First-principles data

[r²SCAN+rVV10] P2SnZn (P-4m2): density = 4.57 g/cm3, cohesive energy per atom = 3.32 eV per atom; vs observed: P2SnZn (chalcopyrite, I-42d): density 4.53 g/cm³ (from lattice constants)
[DFT (PBE)] BN2Na3 (P4_2/mnm): density = 2.09 g/cm3, cohesive energy per atom = 3.82 eV per atom; vs observed: BN2Na3 (monoclinic, P21/c): density 2.1 g/cm³
[r²SCAN+D4] BiIrOS2 (C2/m): density = 9.60 g/cm3, energy relative to competing phases = 100 meV per atom
[DFT (r2SCAN)] Au2InBi (P-6m2): density = 12.37 g/cm3, cohesive energy per atom = 3.02 eV per atom, D(E_F) = 0.34 per eV per atom
[DFT (PBE)] FeSiTi (P-62m), nonmagnetic calculation: density = 5.61 g/cm3, cohesive energy per atom = 5.63 eV per atom, D(E_F) = 0.69 per eV per atom; vs observed: FeSiTi (ordered Fe2P-type superstructure, orthorhombic, Ima2): density 5.51 g/cm³ (X-ray density)
[DFT (PBE)] NY (Cmcm): density = 5.12 g/cm3, energy relative to competing phases = 308 meV per atom, cohesive energy per atom = 6.13 eV per atom; vs observed: NY (Fm-3m): cohesive energy 1197 kJ/mol (heats of formation); NY (phase not stated): density 5.9 g/cm³ (theoretical density, cubic)
[DFT (r2SCAN)] BFeV (Cmcm): density = 6.58 g/cm3, energy relative to competing phases = 50 meV per atom, cohesive energy per atom = 5.74 eV per atom, D(E_F) = 0.42 per eV per atom
[DFT (PBE)] As4In3Mn (P-43m): density = 5.22 g/cm3, energy relative to competing phases = 135 meV per atom, cohesive energy per atom = 2.95 eV per atom, D(E_F) = 0.37 per eV per atom
[r²SCAN+rVV10] Te (P-3m1): density = 6.32 g/cm3, cohesive energy per atom = 2.42 eV per atom; vs observed: Te (P3121): cohesive energy 196.7 kJ/mol (standard enthalpy of atomisation); Te (hexagonal (trigonal symmetry), P3121): density 6.24 g/cm³ (298 K)
[r²SCAN+D4] antimonselite (Sb2Se3): density = 5.68 g/cm3, energy relative to competing phases = -52 meV per atom; vs observed: density 5.81 g/cm³ (300 K)
[DFT (PBEsol)] Li4Sn (R-3m): density = 2.78 g/cm3, D(E_F) = 0.22 per eV per atom
[DFT (PBE)] CrGe3Pr (P6_3/mmc): density = 7.15 g/cm3, energy relative to competing phases = 43 meV per atom, D(E_F) = 0.42 per eV per atom
[r²SCAN+rVV10] BH7K4 (R3m): density = 1.39 g/cm3, energy relative to competing phases = 23 meV per atom, cohesive energy per atom = 2.56 eV per atom
[DFT (PBE)] O3SnTi (Pnma): density = 5.10 g/cm3, energy relative to competing phases = 112 meV per atom, cohesive energy per atom = 5.80 eV per atom
[r²SCAN+D4] Cl8H6Si5 (Cm): density = 1.61 g/cm3, energy relative to competing phases = 144 meV per atom
[DFT (r2SCAN)] UNbB4 (Pbam): density = 9.37 g/cm3, energy relative to competing phases = 177 meV per atom, cohesive energy per atom = 6.71 eV per atom, D(E_F) = 0.43 per eV per atom
[DFT (PBE)] half-Heusler LiMgSb (F-43m): density = 3.44 g/cm3, energy relative to competing phases = -76 meV per atom, cohesive energy per atom = 2.51 eV per atom
[DFT (r2SCAN)] Cu2TiZr3 (P4mm): density = 6.81 g/cm3, energy relative to competing phases = 15 meV per atom, cohesive energy per atom = 5.03 eV per atom, D(E_F) = 0.54 per eV per atom
[DFT (r2SCAN)] monoclinic fergusonite LuNbO4: density = 7.74 g/cm3, energy relative to competing phases = -105 meV per atom, cohesive energy per atom = 7.11 eV per atom
[DFT (PBE)] GeLi2Mg (P6_3/mmc): density = 2.48 g/cm3, cohesive energy per atom = 2.45 eV per atom, D(E_F) = 0.08 per eV per atom
[r²SCAN+U] MgMn19O20 (Pm): density = 4.35 g/cm3, energy relative to competing phases = 14 meV per atom
[DFT (r2SCAN)] CoN2Sr2 (I4/mmm): density = 4.70 g/cm3, cohesive energy per atom = 4.26 eV per atom
[r²SCAN+U] CrO (Pm-3m): density = 5.37 g/cm3, energy relative to competing phases = 368 meV per atom, D(E_F) = 0.17 per eV per atom
[DFT (r2SCAN)] Co3Ga3H2Hf3 (P-62m): density = 10.99 g/cm3, energy relative to competing phases = -9 meV per atom, cohesive energy per atom = 4.72 eV per atom, D(E_F) = 0.30 per eV per atom
[r²SCAN+rVV10] Cr2F5O (Fdd2): density = 3.55 g/cm3, energy relative to competing phases = 125 meV per atom, cohesive energy per atom = 4.62 eV per atom
[r²SCAN+rVV10] TlF (P213): density = 9.10 g/cm3, energy relative to competing phases = 30 meV per atom, cohesive energy per atom = 3.48 eV per atom; vs observed: TlF (Pbcm): density 8.23 g/cm³ (277 K), cohesive energy 582 kJ/mol (heats of formation)
[DFT (r2SCAN)] As2MnTi (P-3m1): density = 6.02 g/cm3, energy relative to competing phases = -25 meV per atom, cohesive energy per atom = 4.19 eV per atom, D(E_F) = 0.43 per eV per atom
[r²SCAN+rVV10] CuHg2InSe4 (Cm): density = 7.03 g/cm3, energy relative to competing phases = 31 meV per atom, cohesive energy per atom = 2.75 eV per atom
[DFT (r2SCAN)] NpZn2 (P6/mmm): density = 11.08 g/cm3, energy relative to competing phases = -62 meV per atom, cohesive energy per atom = 2.69 eV per atom, D(E_F) = 0.33 per eV per atom
[r²SCAN+rVV10] As2CsPtRb (Cmcm): density = 6.01 g/cm3, energy relative to competing phases = -15 meV per atom, cohesive energy per atom = 3.41 eV per atom
[DFT (r2SCAN)] Fe(OH)2F (Cc): density = 3.45 g/cm3, energy relative to competing phases = 28 meV per atom, cohesive energy per atom = 4.20 eV per atom
[r²SCAN+rVV10] SrCaNCl (P21/m): density = 3.56 g/cm3, energy relative to competing phases = 12 meV per atom, cohesive energy per atom = 4.38 eV per atom